Calculated properties

| Compound | System | Functional | Remark | Result |
|---|---|---|---|---|
| amorphous SiO2 with 4.1 OH per nm² | etch step (*O)SiF3 + SF4(g) → *OSF3 + SiF4(g) (SF4 breaking the last Si-O back bond; once the site has reacted with 2 HF), at the Si that starts bonded to F at 1.56, F at 1.57, F at 1.57 and O at 1.60 Å, whose 1.60 Å bond breaks, 1.45 nm² cell | transition-state theory on HSE06-D3(BJ)//r²SCAN+rVV10 | r2SCAN+rVV10 missed its lab check on barriers; one patch of a glass that a learned potential made; one site of one small amorphous model; the products lie above the transition state; the surface is metastable, as it has a lower form | log10 of the rate of crossing the barrier in s⁻¹ (from the gas at 1 Torr, per free site, 25 °C) -4.9; log10 of the rate of crossing the barrier in s⁻¹ (from the gas at 1 Torr, per free site, 250 °C) -2.7; log10 of the rate of crossing the barrier in s⁻¹ (from the gas at 1 Torr, per free site, 600 °C) -1.4; log10 of the rate constant of crossing the barrier in s⁻¹ (from the adsorbed state, 25 °C) -0.1; log10 of the rate constant of crossing the barrier in s⁻¹ (from the adsorbed state, 250 °C) 4.7; log10 of the rate constant of crossing the barrier in s⁻¹ (from the adsorbed state, 600 °C) 7.2 |
| Si(111), with one F on each top Si atom | etch step (*Si)3SiF + HF(g) → (*Si)2SiF2 + *SiH (HF breaking the Si-Si back bond), 1.15 nm² cell | transition-state theory on HSE06-D3(BJ)//r²SCAN+rVV10 | r2SCAN+rVV10 missed its lab check on barriers | log10 of the rate of crossing the barrier in s⁻¹ (from the gas at 1 Torr, per free site, 25 °C) -24.2; log10 of the rate of crossing the barrier in s⁻¹ (from the gas at 1 Torr, per free site, 250 °C) -12.5; log10 of the rate of crossing the barrier in s⁻¹ (from the gas at 1 Torr, per free site, 600 °C) -6.2 |
| Si0.5Ge0.5(100)-(2×1), with one Cl on each dimer atom | etch step Cl2(g) → 2 Cl (together on the site's own Si), with the surface's Ge-Si (the named bond) and Si-Cl parted (the first reaction of Cl2 near the Si-Ge back bond of (*Ge)(*Si)SiCl2; once the site has reacted with 1 Cl2), 1.22 nm² cell | transition-state theory on HSE06-D3(BJ)//r²SCAN+rVV10 | r2SCAN+rVV10 missed its lab check on barriers; a higher saddle may lie on the way; another bond may react more easily; includes the strain of a crowded layer; one random arrangement of the alloy | log10 of the rate of crossing the barrier in s⁻¹ (from the gas at 1 Torr, per free site, 25 °C) -9.7; log10 of the rate of crossing the barrier in s⁻¹ (from the gas at 1 Torr, per free site, 250 °C) -4.5; log10 of the rate of crossing the barrier in s⁻¹ (from the gas at 1 Torr, per free site, 600 °C) -1.6; log10 of the rate constant of crossing the barrier in s⁻¹ (from the adsorbed state, 25 °C) -3.5; log10 of the rate constant of crossing the barrier in s⁻¹ (from the adsorbed state, 250 °C) 3.0 |